Simulation summary

Task: estimate the r²SCAN result for Nb2Te [P4/nmm, #129].
Answer: median-to-maximum ratio of the plasma frequencies along the three principal axes 1, planar-surface α_s 46 %, T_vis (daylight, 10 nm thick film) 26 %, localized surface plasmon resonance quality factor −ε_1/ε_2 at 633 nm 0.00, reflectance at 633 nm 55 % and reflectance difference between polarizations at 633 nm 7 points

Task: estimate the r²SCAN result for β-molybdenum diboride [R-3m, #166].
Answer: median-to-maximum ratio of the plasma frequencies along the three principal axes 0.75, planar-surface α_s 43 %, T_vis (daylight, 10 nm thick film) 28 %, localized surface plasmon resonance quality factor −ε_1/ε_2 at 633 nm 0.03, reflectance at 633 nm 49 % and reflectance difference between polarizations at 633 nm 19 points